compound, system, method, remark, result
transition state for diffusion of H into the Al-terminated γ-TiAl(110) surface, "indices of the four-atom cell, 1.5 H atoms/nm², between its most stable site up to 2.15 Å deep and that 2.15 to 5 Å deep", rev-vdW-DF2, -, largest displacement of a host atom 0.13 Å; strain energy of the host lattice 0.14 eV
Cl(ads) on the Si-terminated (011) face of IrSi, "cell convention b < a < c, Cl, 1.3 nm⁻², minimum-energy site", rev-vdW-DF2, -, largest displacement of a host atom 0.19 Å; strain energy of the host lattice 0.14 eV
O(ads) on the Si-terminated (011) face of PtSi, "cell convention b < a < c, O, 1.3 nm⁻², minimum-energy site", rev-vdW-DF2, "metastable, as a structure with a displaced host atom lies lower", largest displacement of a host atom 0.08 Å; strain energy of the host lattice 0.04 eV
atomic O on the Si/Ti-terminated TiSi(210) surface, "axes b < c < a, 1.0 O atoms/nm², most stable site", rev-vdW-DF2, -, largest displacement of a host atom 0.19 Å; strain energy of the host lattice 0.23 eV
transition state for N diffusion into Ni/Si-terminated NiSi(010), "axes b < a < c, the most weakly bound atom of an adsorbed layer of 5.2 N atoms/nm² (3 per cell), with the others left on the surface, between its most stable site on the surface and that up to 2.15 Å deep", rev-vdW-DF2, -, "largest displacement of a host atom (in the cell, from all its N atoms together) 1.06 Å; strain energy of the host lattice (in the cell, from all its N atoms together) 1.64 eV"
O(ads) on the Al-terminated (100) face of NiAl, "O coverage 1.5 atoms/nm², lowest-energy site", rev-vdW-DF2, -, largest displacement of a host atom 0.19 Å; strain energy of the host lattice 0.14 eV
the transition state for diffusion of N into the Si-terminated NbSi2(10-12) surface, "the most weakly bound atom of an adsorbed layer of 9.8 N atoms/nm² (10 per cell), with the others left on the surface, between its most stable site up to 2.15 Å deep and that 2.15 to 4.3 Å deep", rev-vdW-DF2, "the layer reconstructs the surface, and other reconstructions may be lower", "largest displacement of a host atom (in the cell, from all its N atoms together) 1.10 Å; strain energy of the host lattice (in the cell, from all its N atoms together) 6.71 eV"
transition state for diffusion of S into the Si-terminated C54-TiSi2(111) surface, "axes a < b < c, 1.5 S atoms/nm², between its most stable site on the surface and that up to 2.15 Å deep", rev-vdW-DF2, the clean surface is partly reconstructed; the saddle leads to a state with a displaced host atom, largest displacement of a host atom 2.11 Å; strain energy of the host lattice 4.07 eV
interstitial Cl in the subsurface of Al/Ru-terminated RuAl(110), "1.3 × 10¹⁴ Cl atoms/cm², most stable position in the 2.15–4.3 Å depth range", rev-vdW-DF2, "metastable, as a structure with a displaced host atom lies lower", largest displacement of a host atom 1.09 Å; strain energy of the host lattice 3.15 eV
adsorbed H on the (0001) surface of ferromagnetic Co, "most favorable site of the most weakly adsorbed atom at a surface coverage of 10.5 H atoms per nm² (5 per supercell), the rest left on the surface", rev-vdW-DF2, -, "largest displacement of a host atom (in the cell, from all its H atoms together) 0.08 Å; strain energy of the host lattice (in the cell, from all its H atoms together) 0.05 eV"
subsurface interstitial O under the Si/Ti-terminated Ti5Si3(0001) surface, "the most weakly bound atom of an adsorbed layer of 4.2 O atoms/nm² (2 per cell), with the others left on the surface, most stable site 2.15 to 4.3 Å deep", rev-vdW-DF2, "run without spin, though it may be magnetic", "largest displacement of a host atom (in the cell, from all its O atoms together) 0.20 Å; strain energy of the host lattice (in the cell, from all its O atoms together) 0.48 eV"
Si-terminated ZrSi2(021) with subsurface interstitial H, "axes c < a < b, the most weakly bound atom of an adsorbed layer of 9.8 H atoms/nm² (6 per cell), with the others left on the surface, most stable site up to 2.58 Å deep", rev-vdW-DF2, -, "largest displacement of a host atom (in the cell, from all its H atoms together) 0.26 Å; strain energy of the host lattice (in the cell, from all its H atoms together) 0.59 eV"